First-principles data

HfZrC [Pmn21, No. 31] by PET-OMat-S (machine-learned potential) => formation energy per atom -0.6 eV atom⁻¹
AgNaTiO3 [C2/c, No. 15] by LDA (remark: doubtful: it includes the strain energy of another functional's geometry) => formation energy per atom -2.1 eV atom⁻¹
ScInAl4N6 [Cm] by PBE (remark: doubtful: it includes the strain energy of another functional's geometry) => formation energy per atom -1.2 eV atom⁻¹
CdZnSSe [Pmc21] by PBEsol+D3(BJ) (remark: doubtful: it includes the strain energy of another functional's geometry) => formation energy per atom -0.6 eV atom⁻¹